First-principles data

According to HSEsol+SOC, a (100)-oriented slab of ordered Hf0.8Ti0.2C (around 7 Å thick, {310} surface in the parent cubic setting, substitutional Ge on the outermost C sites) has a work function Φ of 3.8 eV.